At the r2SCAN level, Cd2Zn3SSe4 (Cm) shows a hole conductivity effective mass (directional harmonic mean) of 0.310 m_e and a highest zone-center phonon frequency of the computed cell of 306.3 1/cm. According to r2SCAN+rVV10, tetragonal LuSi2NbO8 (No. 82) has a hole conductivity effective mass (directional harmonic mean) of 1.583 m_e. According to r2SCAN, rhombohedral Be2Zn3S2Se3 (No. 160) has a hole conductivity effective mass (directional harmonic mean) of 0.404 m_e. According to r2SCAN-L, trigonal Pb2HgSe2Te (No. 164) (remark: doubtful: the gap is so narrow that the bands may be inverted) has a hole conductivity effective mass (directional harmonic mean) of 0.640 m_e. At the mBEEF level, tetragonal SrSiN2 (No. 122) shows a hole conductivity effective mass (directional harmonic mean) of 1.282 m_e. At the LDA level, In2Al3P5 (I-4m2) shows a hole conductivity effective mass (directional harmonic mean) of 0.266 m_e. According to PBEsol, CsRb2BiF6 (R3) (remark: doubtful) has a hole conductivity effective mass (directional harmonic mean) of 3.345 m_e. According to PBEsol, monoclinic ordered Cs0.5Rb0.5TlHgS2 (No. 3) (remark: doubtful) has a hole conductivity effective mass (directional harmonic mean) of 0.795 m_e. According to vdW-DF-C09, tetragonal Cs2MgI2Br2 (No. 139) has a hole conductivity effective mass (directional harmonic mean) of 1.436 m_e and an energy of mixing ΔE_mix (reference states: Cs2MgBr4 and Cs2MgI4, both in space group I4/mmm) of -31.33 meV atom⁻¹. At the PBEsol level, rhombohedral ordered CoSbTe0.25Se0.75 (No. 146) shows a hole conductivity effective mass (directional harmonic mean) of 0.376 m_e, a shear modulus (VRH average) of 81.70 GPa, a Hill-averaged Young's modulus of 199.8 GPa, a C11 of 227.9 GPa, a C12 of 65.83 GPa and a C13 of 71.83 GPa. At the r2SCAN level, K2LiI2Br (Immm) shows a hole conductivity effective mass (directional harmonic mean) of 1.355 m_e. At the PBEsol level, orthorhombic CaZn3SeTeS2 (No. 25) (remark: doubtful) shows a hole conductivity effective mass (directional harmonic mean) of 0.429 m_e. At the OFR2 level, Zn2Cd2SeS3 (P1) shows a hole conductivity effective mass (directional harmonic mean) of 0.394 m_e. According to PBEsol, NaYIn2Cl6 (R3) (remark: doubtful) has a hole conductivity effective mass (directional harmonic mean) of 2.088 m_e. According to PBEsol, rhombohedral ordered Mg0.875Hg0.125O (No. 166) has a hole conductivity effective mass (directional harmonic mean) of 4.907 m_e. At the PBEsol level, rhombohedral Sc2ZnO4 (No. 160) shows a hole conductivity effective mass (directional harmonic mean) of 1.032 m_e, a shear modulus (VRH average) of 57.82 GPa, a Hill-averaged Young's modulus of 155.1 GPa, a C11 of 265.4 GPa and a C12 of 161.5 GPa. At the rVV10 level, monoclinic LuSc3C2F4 (No. 8) (remark: doubtful) shows a hole conductivity effective mass (directional harmonic mean) of 1.000 m_e. According to mBEEF, monoclinic Hf2SnS6 (No. 12) has a hole conductivity effective mass (directional harmonic mean) of 0.988 m_e. According to PBEsol, CaMgTl2BrCl5 (P1) (remark: doubtful) has a hole conductivity effective mass (directional harmonic mean) of 1.100 m_e. At the vdW-DF2 level, MgAcSiBr (R-3m) shows a hole conductivity effective mass (directional harmonic mean) of 0.635 m_e. At the PBEsol level, rhombohedral RaPbSe2 (No. 166) (remark: doubtful: two programs disagree under PBEsol) shows a hole conductivity effective mass (directional harmonic mean) of 0.512 m_e. According to PBEsol, Sr4SbCl5 (Immm) has a hole conductivity effective mass (directional harmonic mean) of 0.488 m_e, a shear modulus (VRH average) of 14.97 GPa, a Hill-averaged Young's modulus of 38.42 GPa, a Poisson's ratio (Hill) of 0.283 and a longitudinal wave velocity of the polycrystalline aggregate of 3.803 km s⁻¹. At the PBEsol level, KAgPbF6 (P312) (remark: doubtful) shows a hole conductivity effective mass (directional harmonic mean) of 9.023 m_e. According to PBEsol, orthorhombic ordered MgP0.5As1.5 (No. 36) (remark: doubtful) has a hole conductivity effective mass (directional harmonic mean) of 0.195 m_e.